Computed values

| Compound | Symmetry | Functional | Remark | Result |
|---|---|---|---|---|
| BaZnIn | #194 | PET-OMAD-S (machine-learned potential) | without LO-TO splitting | highest zone-center phonon 137 cm-1 |
| InAl3PAs3 | #25 | GGA-PBEsol | - | formation energy -0.39 eV/atom |